Calculated properties

Formula & Space group & System & Functional & Remark & ZFS parameter D (spin-spin only) [MHz] & Absolute value of the rhombic ZFS parameter E (spin-spin part) [MHz] \\
\hline
cubic diamond (C) & - & H$_{i}$-V$_{C}$ complex, charge q = -1, electron spin 1, symmetry ≈ C_3v & HSE06 & such values missed their lab check; not corrected for spin contamination & 3197 & 0.00 \\
diamond cubic Si & Fd$\bar{3}$m, no. 227 & Mg$_{Si}$, charge q = 0, electron spin 1, symmetry ≈ C_3v & PBEsol on HSE06 geometries & such values missed their lab check; not corrected for spin contamination & 357 & 0.00 \\
4H-SiC & P63mc & P on Si's site next to interstitial C, 4H polytype, charge +1, spin 1, on the hexagonal site of Si, about Cs symmetry & r2SCAN on HSE06 geometries & such values missed their lab check; not corrected for spin contamination & 1974 & 180 \\
α-quartz SiO$_{2}$ & P3$_{2}$21, no. 154 & H$_{i}$-V$_{Si}$ complex, +1 charge state, S = 1, near-C1 symmetry & DD-PBE0 on HSE06 geometries & such values missed their lab check; not corrected for spin contamination; values under 150 MHz may be the supercell's & 63209 & 46 \\
bixbyite In$_{2}$O$_{3}$ & Ia$\bar{3}$, no. 206 & N$_{O}$, +3 charge state, S = 1, near-C1 symmetry & PBEsol on HSE06 geometries & such values missed their lab check; not corrected for spin contamination & 28376 & 216 \\
α-GaN & - & N$_{i}$, charge state +1, S = 1, approximately Cs symmetry & HSE06 & such values missed their lab check; not corrected for spin contamination; values under 150 MHz may be the supercell's & 17468 & 60 \\
InGaZnO4 & P2/m & N on O's site next to a vacancy of In, Ga and Zn ordered in rows, charge 0, spin 1, on the In site with 6 O at a mean 2.19 Å and the O site with 1 Ga and 3 In at a mean 2.15 Å, about C1 symmetry & r2SCAN on HSE06 geometries & such values missed their lab check; not corrected for spin contamination; values under 150 MHz may be the supercell's & 33204 & 110 \\
alpha-Al$_{2}$O$_{3}$ & R$\bar{3}$c, no. 167 & N$_{O}$-C$_{O}$ complex, +1 charge state, S = 1, near-C1 symmetry & HSE06 & such values missed their lab check; the ground state is unsure; not corrected for spin contamination; values under 150 MHz may be the supercell's & 13770 & 77 \\
zinc-blende GaP & F$\bar{4}$3m, no. 216 & V$_{P}$-V$_{Ga}$ complex, charge state +2, S = 1, approximately Cs symmetry & DD-PBE0 on HSE06 geometries & such values missed their lab check; not corrected for spin contamination; values under 150 MHz may be the supercell's & 767 & 87 \\
wurtzite ZnO & P63mc & N on O's site next to a vacancy of Zn, charge +1, spin 1, about C1 symmetry & DD-PBE0 on HSE06 geometries & such values missed their lab check; not corrected for spin contamination & 34667 & 211 \\
baddeleyite-type HfO$_{2}$ & - & N$_{O}$-N$_{O}$ complex, charge +2, spin 1, on the O site with 3 Hf at a mean 2.08 Å and the O site with 3 Hf at a mean 2.08 Å, about C1 symmetry & DD-PBE0 on HSE06 geometries & such values missed their lab check; not corrected for spin contamination; values under 150 MHz may be the supercell's & 18225 & 84 \\
wurtzite AlN & - & C$_{N}$, +1 charge state, S = 1, near-C1 symmetry & DD-PBE0 on HSE06 geometries & such values missed their lab check; not corrected for spin contamination; values under 150 MHz may be the supercell's & 15471 & 76 \\
tetragonal HfSiO$_{4}$ & I4$_{1}$/amd, no. 141 & N$_{O}$, +3 charge state, S = 1, near-C1 symmetry & r2SCAN on HSE06 geometries & such values missed their lab check; this charge is never the stable one; a lower, rearranged state exists; not corrected for spin contamination & 46243 & 560 \\
cubic BN & F$\bar{4}$3m, no. 216 & V$_{B}$, charge state 0, total spin 3/2, approximate point group Td (-43m) & DD-PBE0 on HSE06 geometries & such values missed their lab check; not corrected for spin contamination; values under 150 MHz may be the supercell's & -1 & 0.00 \\
quartz-type GeO$_{2}$ & - & N$_{O}$, +1 charge state, S = 1, near-C1 symmetry & DD-PBE0 on HSE06 geometries & such values missed their lab check; a lower, rearranged state exists; not corrected for spin contamination & 53630 & 228 \\
periclase (MgO) & - & P$_{O}$, defect charge +1, electronic spin 1, close to trigonal D$_{3d}$ symmetry & DD-PBE0 on HSE06 geometries & such values missed their lab check; not corrected for spin contamination & 8577 & 0.00 \\
monoclinic ZrO$_{2}$ & P2$_{1}$/c, no. 14 & C$_{O}$, +2 charge state, total spin 1, O site with 3 bonds to Zr averaging 2.09 Å, approximate point group C1 & PBEsol on HSE06 geometries & such values missed their lab check; this charge is never the stable one; the ground state is unsure; not corrected for spin contamination; values under 150 MHz may be the supercell's & 13052 & 86 \\